DFT results

orthorhombic La3PtBi (Cmcm) by r2SCAN+rVV10 → E_f -1.0 eV per atom